Formula, Space group, System, Functional, Remark, Result
indium gallium zinc oxide, P2/m, "indium vacancy neighboring a magnesium substitutional on zinc, ordered mixed crystal", HSE, Mg_Zn–v_In(-2) can rearrange into a lower defect; Mg_Zn–v_In can rearrange into a lower defect, binding energy (positive if they attract) (Mg_Zn(0) + v_In(-2) → Mg_Zn–v_In(-2)) 0.03 eV
monoclinic hafnium(IV) oxide, -, titanium substitutional on hafnium neighboring a sulfur substitutional on oxygen, PBE0, S_O–Ti_Hf(+6) may not be converged; the host may rearrange around S_O–Ti_Hf(+6); the host may rearrange around S_O(+6); S_O(+6) may not be converged, binding energy (positive if they attract) (S_O(+6) + Ti_Hf(0) → S_O–Ti_Hf(+6)) 1.15 eV
zinc telluride, F4̄3m, zinc vacancy neighboring an aluminum substitutional on zinc, r²SCAN, -, binding energy (positive if they attract) (Al_Zn(+1) + v_Zn(-2) → Al_Zn–v_Zn(-1)) 0.68 eV
α-quartz silicon(IV) oxide, P3₂21, zirconium substitutional on silicon neighboring a sulfur substitutional on oxygen, HSE, the host may rearrange around S_O–Zr_Si(+2); S_O(+2) may not be converged; the host may rearrange around S_O(+2), binding energy (positive if they attract) (S_O(+2) + Zr_Si(0) → S_O–Zr_Si(+2)) 2.21 eV
c-elemental silicon, -, substitutional zinc neighboring substitutional aluminum, HSE, -, binding energy (positive if they attract) (Fermi level at the valence band's top) 1.13 eV; binding energy (positive if they attract) (Fermi level at mid-gap) 0.67 eV; binding energy (positive if they attract) (Fermi level at the conduction band's bottom) -0.42 eV; binding energy (positive if they attract) (between neutral defects) 1.13 eV
hexagonal La2O3, P-3m1, Al on La's site next to a vacancy of La, PBE0, Al_La–v_La can rearrange into a lower defect, binding energy (positive if they attract) (Al_La(0) + v_La(-3) → Al_La–v_La(-3)) 0.28 eV
c-diindium trioxide, -, oxygen vacancy neighboring a carbon substitutional on oxygen, HSE, C_O–v_O(+6) may not be converged; the host may rearrange around C_O(+4), binding energy (positive if they attract) (C_O(+4) + v_O(+2) → C_O–v_O(+6)) -1.58 eV
beta-gallium sesquioxide, -, hafnium substitutional on gallium neighboring a carbon substitutional on oxygen, HSE, -, binding energy (positive if they attract) (Fermi level at mid-gap) -1.33 eV; binding energy (positive if they attract) (Fermi level at the conduction band's bottom) 0.70 eV; binding energy (positive if they attract) (between neutral defects) 0.25 eV